DFT results

According to r²SCAN+U, rhombohedral Ba4Cu3O6(O2) [R3m] has a total magnetic moment per atom of 0.0 Bohr magnetons per atom.
According to HSE06 hybrid DFT, α-NaFeO2-type SrHfN2 has a total magnetic moment per atom of 0.0 Bohr magnetons per atom.